[HSE06] Mn₃ZnS₂Te₂ in R3m, rhombohedral (remark: not the ground state): calculated band gap Eg = 1.09 eV